Simulation summary

According to GGA-PBEsol, the (010) surface of orthorhombic CsPbBr3 (Pnma) (9.1 Å film) has a mean distance to the nearest neighbour of 2.962 Å, a distance between the film's outermost nuclei of 7.091 Å and a shortest distance between two atoms of 2.767 Å.

According to GGA-PBE, the rhombohedral dirubidium oxide(10-11) surface (R-3m, no. 166) (18.2 Å thick layer) has a mean distance to the nearest neighbour of 2.744 Å, a distance between the film's outermost nuclei of 16.87 Å and a shortest distance between two atoms of 2.669 Å.

At the GGA-PBE level, the orthorhombic Nb2TaN3(0 1 0) surface (Amm2, no. 38) (5.9 Å thick layer) shows a mean distance to the nearest neighbour of 2.119 Å, a distance between the film's outermost nuclei of 4.281 Å and a shortest distance between two atoms of 2.051 Å.

According to GGA-PBEsol, the rhombohedral Cd2NF(11-20) surface (R-3m, no. 166) (6.9 Å thick layer) has a mean distance to the nearest neighbour of 2.253 Å, a distance between the film's outermost nuclei of 5.072 Å and a shortest distance between two atoms of 2.167 Å.

According to GGA-PBE, the (010) surface of Fe2PtNi (C2/m) (5.4 Å film) has a mean distance to the nearest neighbour of 2.457 Å, a distance between the film's outermost nuclei of 3.878 Å and a shortest distance between two atoms of 2.431 Å.

At the GGA-PBE level, the trigonal Al2AsBi(11-20) surface (P3m1, no. 156) (12.8 Å thick layer) shows a mean distance to the nearest neighbour of 2.544 Å, a distance between the film's outermost nuclei of 11.90 Å and a shortest distance between two atoms of 2.439 Å.

According to GGA-PBE, the (111) surface of PtCu3 (Pm-3m) (6.5 Å film) has a mean distance to the nearest neighbour of 2.600 Å, a distance between the film's outermost nuclei of 4.272 Å and a shortest distance between two atoms of 2.592 Å.

At the GGA-PBE level, the rhombohedral AlIn4P3As2(11-20) surface (R3m, no. 160) (6.3 Å thick layer) shows a mean distance to the nearest neighbour of 2.520 Å, a distance between the film's outermost nuclei of 4.944 Å and a shortest distance between two atoms of 2.330 Å.

At the GGA-PBE level, the hexagonal ordered ZnS0.5Se0.5(10-10) surface (P63mc, no. 186) (6.8 Å thick layer) shows a mean distance to the nearest neighbour of 2.310 Å, a distance between the film's outermost nuclei of 6.386 Å and a shortest distance between two atoms of 2.271 Å.

According to GGA-PBEsol, a film, in (100) orientation, of nickel monosilicide (around 8 angstroms thick, outermost silicon swapped out for aluminum) has a mean distance to the nearest neighbour of 2.280 Å, a height between the outermost atoms of 6.773 Å and a distance from a replaced site to the nearest atom of the rest of the film of 2.337 Å.

At the GGA-PBE level, the hcp zinc(10-10) surface (P63/mmc, no. 194) (11.5 Å thick layer) shows a mean distance to the nearest neighbour of 2.656 Å, a distance between the film's outermost nuclei of 9.708 Å and a shortest distance between two atoms of 2.656 Å.

At the GGA-PBE level, the (010) surface of CoFe (Cmmm) (10.1 Å film) shows a mean distance to the nearest neighbour of 2.420 Å, a distance between the film's outermost nuclei of 8.179 Å and a shortest distance between two atoms of 2.378 Å.

At the DFT-LDA level, the α-copper metavanadate(1 0 0) surface (13.3 Å thick layer) shows a mean distance to the nearest neighbour of 1.721 Å, a distance between the film's outermost nuclei of 12.11 Å and a shortest distance between two atoms of 1.652 Å.

According to rev-vdW-DF2, a sheet of WMoSe2Te2 (Pm) (3 layers) has a mean distance to the nearest neighbour of 2.604 Å, a height between the outermost atoms of 17.74 Å and a mean spacing of the layers of 6.979 Å.

At the GGA-PBEsol level, the 3R-calcium disilicide(10-11) surface (R-3m, no. 166) (12.9 Å thick layer) shows a mean distance to the nearest neighbour of 2.580 Å, a distance between the film's outermost nuclei of 10.56 Å and a shortest distance between two atoms of 2.352 Å.

At the GGA-PBEsol level, the (001) surface of MoP4 (C2/c) (8.1 Å film) shows a mean distance to the nearest neighbour of 2.218 Å, a distance between the film's outermost nuclei of 6.409 Å and a shortest distance between two atoms of 2.181 Å.

According to PBE+D3(BJ), an atomically thin sheet of orthorhombic antimony(III) sulfide (Pnma, no. 62) (number of layers: 2) has a mean distance to the nearest neighbour of 2.528 Å, a height between the outermost atoms of 10.46 Å and a mean spacing of the layers of 5.636 Å.

According to PBE+D3(BJ), an atomically thin sheet of rhombohedral BiSbSTe2 (R3m, no. 160) (1 monolayer) has a mean distance to the nearest neighbour of 2.925 Å, a height between the outermost atoms of 7.251 Å and a lattice constant a of 4.169 Å.

According to GGA-PBE, a (110) film of Ta (about 9 Å thick, with Ti for the outermost Ta) has a mean distance to the nearest neighbour of 2.733 Å, a height between the outermost atoms of 6.710 Å and a distance from a replaced site to the nearest atom of the rest of the film of 2.733 Å.

At the GGA-PBEsol level, the rhombohedral ZrHfCN(11-20) surface (R3m, no. 160) (9.7 Å thick layer) shows a mean distance to the nearest neighbour of 2.194 Å, a distance between the film's outermost nuclei of 8.075 Å and a shortest distance between two atoms of 2.122 Å.

At the GGA-PBEsol level, the cubic NbSeBr(0 0 1) surface (F-43m, no. 216) (10.3 Å thick layer) shows a mean distance to the nearest neighbour of 2.571 Å, a distance between the film's outermost nuclei of 8.139 Å and a shortest distance between two atoms of 2.432 Å.

At the GGA-PBE level, the trigonal Zn3Cd3TeS2Se3(10-10) surface (P31m, no. 157) (12.6 Å thick layer) shows a mean distance to the nearest neighbour of 2.449 Å, a distance between the film's outermost nuclei of 10.92 Å and a shortest distance between two atoms of 2.273 Å.

At the GGA-PBE level, the (110) surface of alpha-WB (I41/amd) (4.4 Å film) shows a mean distance to the nearest neighbour of 2.043 Å, a distance between the film's outermost nuclei of 2.756 Å and a shortest distance between two atoms of 1.797 Å.

According to GGA-PBE, the rhombohedral BaHfSbBi(11-20) surface (R3m, no. 160) (6.6 Å thick layer) has a mean distance to the nearest neighbour of 3.035 Å, a distance between the film's outermost nuclei of 5.272 Å and a shortest distance between two atoms of 2.872 Å.

According to DFT-LDA, the tetragonal LiInO(1 1 0) surface (P4/mmm, no. 123) (10.4 Å thick layer) has a mean distance to the nearest neighbour of 2.066 Å, a distance between the film's outermost nuclei of 8.796 Å and a shortest distance between two atoms of 1.931 Å.

According to GGA-PBEsol, the orthorhombic In4AuPdSb4(0 1 0) surface (C222, no. 21) (5.9 Å thick layer) has a mean distance to the nearest neighbour of 2.782 Å, a distance between the film's outermost nuclei of 3.274 Å and a shortest distance between two atoms of 2.721 Å.

According to GGA-PBEsol, the monoclinic Ni5Pd(1 0 0) surface (C2/m, no. 12) (15.1 Å thick layer) has a mean distance to the nearest neighbour of 2.419 Å, a distance between the film's outermost nuclei of 13.56 Å and a shortest distance between two atoms of 2.343 Å.

According to r²SCAN, the (111) surface of Cs2SeBr6 (Fm-3m) (6.2 Å film) has a mean distance to the nearest neighbour of 2.848 Å, a distance between the film's outermost nuclei of 2.999 Å and a shortest distance between two atoms of 2.597 Å.

At the DFT-LDA level, the (11-20) surface of GaInSb2 (P3m1) (8.8 Å film) shows a mean distance to the nearest neighbour of 2.648 Å, a distance between the film's outermost nuclei of 7.429 Å and a shortest distance between two atoms of 2.584 Å.

According to GGA-PBE, the cubic indium(0 0 1) surface (Im-3m, no. 229) (17.1 Å thick layer) has a mean distance to the nearest neighbour of 3.266 Å, a distance between the film's outermost nuclei of 14.90 Å and a shortest distance between two atoms of 3.246 Å.

According to GGA-PBE, the (110) surface of NbTe4 (P4/mcc) (14.0 Å film) has a mean distance to the nearest neighbour of 2.863 Å, a distance between the film's outermost nuclei of 13.47 Å and a shortest distance between two atoms of 2.765 Å.

At the GGA-PBEsol level, the tetragonal diplatinum silicide(1 0 0) surface (I4/mmm, no. 139) (9.8 Å thick layer) shows a mean distance to the nearest neighbour of 2.436 Å, a distance between the film's outermost nuclei of 7.995 Å and a shortest distance between two atoms of 2.404 Å.